| crystal | space group | system | theory | remark | result |
|---|---|---|---|---|---|
| SnSi$_6$C(010) | Cm | 7.3 Å thick layer | HSE06 | doubtful: it includes the strain energy of another functional's geometry | surface energy σ 1.09 J m-2 |
| NbOBr$_3$ | P$\bar{4}$2$_1$m | neutral Br vacancy (1-fold site), 40-atom cell, chemical potentials of the pure elements | rVV10 | - | formation energy 2.28 eV |
| La$_9$In$_3$C$_2$ | P$\bar{3}$m1 | neutral interstitial In, 28-atom cell, chemical potentials of the pure elements | vdW-DF-cx | doubtful: it includes the strain energy of another functional's geometry | formation energy 0.88 eV |
| NbMo$_3$As$_6$ | Cm | neutral Mo vacancy (next to 6 As, 3 Mo and 2 Nb), supercell of 30 atoms | HSE06 | - | near-Fermi-level density of states (DOS, window half-width ≈ 0.4 eV) 0.300 states/eV per atom |